Calculated properties

orthorhombic ordered Na2LiP0.5Sb0.5 in Amm2 by DFT-LDA (remark: doubtful: it includes the strain energy of another functional's geometry) → formation enthalpy -0.4 eV/atom
hexagonal TlBr2I in P63/mmc by MVS → electron effective mass 1.02 m_e
monoclinic Zn3PI3 in Pm by r2SCAN+D4 → static dielectric constant 9
SiCl3 in R-3, at 6 GPa by HSE06+D3 → calculated direct gap Eg,dir 6.279 eV